DFT results

Experiment gives LiF (Fm-3m) an ionisation energy of 12.3 eV (approximate; called work function, vacuum level to valence band top).
Q: What does DFT-PBEsol give for the (110) facet of rock-salt lithium fluoride (15.6 Å film)?
A: The valence band maximum below the vacuum level is 7.19 eV.

Task: estimate the PET-OMat-S (machine-learned potential) result for CaGe2 (space group P-3m1).
Answer: volume 23.7 Å³ per atom

Task: estimate the r²SCAN+D3(BJ) result for a sheet of Na2H6SnO6 (space group R-3) (1 layer).
Answer: calculated smallest valence-to-conduction band gap at the same k-point 4.654 eV

Task: estimate the DFT-PBE result for the (111) facet of awaruite (Ni3Fe) (4.0 Å film).
Answer: net spin moment 1.16 μB/atom

Task: estimate the DFT-PBEsol result for LiFeF4 (space group Cmmm) (remark: not the ground state; doubtful).
Answer: effective mass of electrons 5.57 m_e

Task: estimate the DFT-PBE result for WMo2Si6 (space group C222) (remark: doubtful: it includes the strain energy of another functional's geometry).
Answer: formation enthalpy -0.39 eV/atom

Task: estimate the DFT-r2SCAN result for LuRu3B2 (space group P6/mmm).
Answer: electronic DOS in a window of about ±0.4 eV centered on the Fermi energy 0.633 states/eV per atom

Q: What does DFT-PBE give for the point defect Ge_As in InAlAsSb (space group R3m) (1 in 7) (remark: doubtful: it includes the strain energy of another functional's geometry)?
A: The substitutional energy is 0.78 eV.

Q: What does MACE-MPA-0 (machine-learned potential) give for SiGeN2O (space group P21)?
A: The bulk modulus B0 is 92 GPa.

Q: What does revPBE give for the neutral point defect Hg_Mg in MgCdHgSe3 (space group P3m1) (24-atom cell, from the pure elements) (remark: doubtful: it includes the strain energy of another functional's geometry)?
A: The defect formation energy is 2.43 eV.

Task: estimate the DFT-PBE result for the point defect Fe_Mn (site 1 of 3) in Mn5O8 (space group C2/m) (1 in 10) (remark: doubtful: the moment doesn't fit the electron count, so bands are partly filled on this k-mesh).
Answer: calculated electronic gap between occupied and empty levels 0.000 eV

Q: What does DFT-PBE give for the (010) facet of Ga2Al3As2Sb3 (space group Cm) (8.5 Å film)?
A: The CBM depth below vacuum is 3.99 eV.